First-principles data

* a-MoO3 with 4.1 OH/nm² (Mo native oxide model), reaction C3H9OSi* + H2O → C3H10OSi + OH* at a full inhibitor layer of (dimethylamino)trimethylsilane (bound by SiMe3(NMe2) + H* → SiC3H9* + C2H7N; 2.7 per nm²), A = 1.46 nm² per cell: r2SCAN+rVV10 (remark: one patch of a glass that a learned potential made) H–O separation at the saddle point for the bond that forms 1.28 Å, O–Mo separation at the saddle point for the bond that forms 2.19 Å, dTS(O–H) of the bond cleaved in the reaction 1.14 Å, O-Mo interatomic distance at the TS geometry (shorter of two bonds broken in the reaction) 2.22 Å, longer of the two scissile O–Mo bond lengths in the TS geometry 3.19 Å, TS imaginary frequency (lower bound) 299 cm-1
* Cu2O(100) with 5.6 bridging OH per nm² (a model of copper's native oxide), reaction Ru(cymene)(chd) → C16H21Ru* + H* (by C-H scission; Ru(cymene)(chd) = (1,3-cyclohexadiene)(p-cymene)ruthenium), 1.43 nm² cell: r2SCAN+rVV10 H–O separation at the saddle point for the bond that forms 1.26 Å, C–Cu separation at the saddle point for the bond that forms 1.94 Å, dTS(C–H) of the bond cleaved in the reaction 1.42 Å, TS imaginary frequency (lower bound) 1107 cm-1
* methylated amorphous SiO2 (a model of SiOCH), with 2.8 Si-CH3 and 1.4 OH per nm², reaction O-H* + SiMe3(OMe) → O-SiMe3* + MeOH (SiMe3(OMe) = methoxytrimethylsilane), 1.45 nm² cell: r2SCAN+rVV10 (remark: one patch of a glass that a learned potential made; the slab may have a lower form) H–O separation at the saddle point for the bond that forms 1.02 Å, Si–O separation at the saddle point for the bond that forms 2.08 Å, dTS(O–H) of the bond cleaved in the reaction 1.51 Å, dTS(Si–O) of the bond cleaved in the reaction 1.87 Å, TS imaginary frequency (lower bound) 194 cm-1, zero-point correction to the TS energy referenced to the separated reactants 0.05 eV
* amorphous HfO2 surface bearing 6.7 OH groups per nm², reaction O-H* + HfCp(OMe)3 → O-Hf(C5H5)(OMe)2* + MeOH (HfCp(OMe)3 = (cyclopentadienyl)trimethoxohafnium), A = 1.19 nm² per cell: r2SCAN+rVV10 (remark: one patch of a glass that a learned potential made) H–O separation at the saddle point for the bond that forms 1.14 Å, Hf–O separation at the saddle point for the bond that forms 2.13 Å, dTS(O–H) of the bond cleaved in the reaction 1.33 Å, dTS(Hf–O) of the bond cleaved in the reaction 2.19 Å, TS imaginary frequency (lower bound) 220 cm-1, zero-point correction to the TS energy referenced to the separated reactants 0.05 eV
* amorphous Al2O3 surface bearing 7.2 OH groups per nm², reaction AcOH → OAc* + H* (by O-H scission; AcOH = acetic acid), A = 1.11 nm² per cell: r2SCAN+rVV10 (remark: one patch of a glass that a learned potential made; the slab has a lower form) H–O separation at the saddle point for the bond that forms 1.15 Å, O–Al separation at the saddle point for the bond that forms 1.87 Å, dTS(O–H) of the bond cleaved in the reaction 1.30 Å, TS imaginary frequency (lower bound) 320 cm-1
* TiN(111) ending in a complete oxygen layer at the would-be nitrogen sites, with every third O atom bonded to H, reaction O-H* + MoO2Br2 → O-MoOBr2(OH)*, A = 0.93 nm² per cell: r2SCAN+rVV10 H–O separation at the saddle point for the bond that forms 1.32 Å, Mo–O separation at the saddle point for the bond that forms 2.71 Å, dTS(O–H) of the bond cleaved in the reaction 1.09 Å, TS imaginary frequency (lower bound) 221 cm-1
* Mo(110), with half a layer of O in threefold hollows (2×1), reaction aniline → NHPh* + H* (by N-H scission, with the H going to the surface's O), 1.12 nm² cell: r2SCAN+rVV10 H–O separation at the saddle point for the bond that forms 1.11 Å, dTS(N–H) of the bond cleaved in the reaction 1.41 Å, TS imaginary frequency (lower bound) 519 cm-1
* β-Si3N4(0001) with 6.0 OH and 6.0 NH per nm², carrying the product of O-H* + MoO2Br2 → O-MoO2Br* + HBr, reaction MoO2Br* + H2 → MoHOBr(OH)*, A = 1.50 nm² per cell: r2SCAN+rVV10 (remark: the reference surface relaxed to a lower form; the slab has a lower form) H–O separation at the saddle point for the bond that forms 1.22 Å, Mo–H separation at the saddle point for the bond that forms 1.87 Å, transition-state distance of the cleaved H-H bond 1.10 Å, TS imaginary frequency (lower bound) 1538 cm-1
* hydroxylated wurtzite ZnO(0001), with 5.6 bridging OH per nm², reaction O-H* + Sn(OMe)4 → O-Sn(OMe)3* + MeOH (first ligand exchange), 1.08 nm² cell: r2SCAN+rVV10 (remark: the polar slab has an unscreened field) R(H-O) in the transition-state geometry, new bond 1.16 Å, R(Sn-O) in the transition-state geometry, new bond 2.02 Å, d(O–H) at the TS (bond cleaved) 1.29 Å, d(Sn–O) at the TS (bond cleaved) 2.25 Å, lower limit of the transition-state imaginary frequency 709 cm-1
* bare Cu(111), reaction C2H3O2* + H2 → AcOH + H* at a full inhibitor layer of acetic acid (bound by AcOH → C2H3O2* + ½ H2; 6.7 per nm²), 1.48 nm² cell: r2SCAN+rVV10 (remark: other bonds change too) H–O separation at the saddle point for the bond that forms 1.45 Å, transition-state distance of the cleaved H-H bond 0.88 Å, O-Cu interatomic distance at the TS geometry (shorter of two bonds broken in the reaction) 2.09 Å, longer of the two scissile O–Cu bond lengths in the TS geometry 3.41 Å, TS imaginary frequency (lower bound) 379 cm-1, zero-point correction to the TS energy referenced to the separated reactants 0.09 eV
* clean Ru(0001) surface, reaction CH3O3S* + H2 → MeSO3H + H* at a full inhibitor layer of methanesulfonic acid (bound by MeSO3H → CH3SO3* + ½ H2; 5.7 per nm²), A = 1.57 nm² per cell: r2SCAN+rVV10 (remark: the reference surface relaxed to a lower form) H–O separation at the saddle point for the bond that forms 1.24 Å, transition-state distance of the cleaved H-H bond 1.07 Å, smallest of the 3 scissile oxygen–ruthenium bond distances at the transition state 2.16 Å, longest oxygen–ruthenium distance in the transition state among the 3 such bonds broken in the reaction 3.18 Å, TS imaginary frequency (lower bound) 881 cm-1, zero-point correction to the TS energy referenced to the separated reactants 0.04 eV
* amorphous TiO2 surface bearing 4.1 OH groups per nm², reaction BuSH → SBu* + H* (by S-H scission; BuSH = butanethiol), A = 1.46 nm² per cell: r2SCAN+rVV10 (remark: one patch of a glass that a learned potential made) H–O separation at the saddle point for the bond that forms 1.17 Å, S–Ti separation at the saddle point for the bond that forms 2.51 Å, dTS(S–H) of the bond cleaved in the reaction 1.67 Å, TS imaginary frequency (lower bound) 306 cm-1
* hydroxylated ZrO2(-111) in the monoclinic phase, with 4.5 bridging OH/nm², reaction C4H9S* → C4H8 + S* + H* at a full inhibitor layer of butanethiol (bound by BuSH + OH* → C4H9S* + H2O; 3.0 per nm²), A = 1.33 nm² per cell: r2SCAN+rVV10 H–O separation at the saddle point for the bond that forms 1.01 Å, dTS(S–C) of the bond cleaved in the reaction 2.36 Å, dTS(C–H) of the bond cleaved in the reaction 1.87 Å, TS imaginary frequency (lower bound) 292 cm-1
* native oxide of tungsten, modeled as amorphous WO3 with 4.1 OH per nm², reaction O-H* + RuO4 → O* and (RuO4·H)*, A = 1.46 nm² per cell: r2SCAN+rVV10 (remark: one patch of a glass that a learned potential made) H–O separation at the saddle point for the bond that forms 1.05 Å, dTS(O–H) of the bond cleaved in the reaction 1.47 Å, TS imaginary frequency (lower bound) 368 cm-1
* amorphous Ta2O5 surface bearing 4.7 OH groups per nm², reaction C3H9OSi* + H2 → C3H10OSi + H* at a full inhibitor layer of (dimethylamino)trimethylsilane (bound by SiMe3(NMe2) + H* → SiC3H9* + C2H7N; 3.9 per nm²), A = 1.27 nm² per cell: r2SCAN+rVV10 (remark: one patch of a glass that a learned potential made; the slab has a lower form) H–O separation at the saddle point for the bond that forms 1.23 Å, H–Ta separation at the saddle point for the bond that forms 1.97 Å, transition-state distance of the cleaved H-H bond 0.94 Å, O-Ta interatomic distance at the TS geometry (shorter of two bonds broken in the reaction) 2.07 Å, longer of the two scissile O–Ta bond lengths in the TS geometry 3.34 Å, TS imaginary frequency (lower bound) 340 cm-1